First-principles data

Ti$_3$SiC, film, in (001) orientation,, about 12 Å thick (on the ordered crystal's own axes), with Hf for the outermost Ti | GGA-PBEsol | average nearest-neighbour interatomic distance: 2.199 Å | z$_{max}$ − z$_{min}$ of the atomic positions: 10.98 Å | substituent–host nearest-neighbor distance in the film: 2.138 Å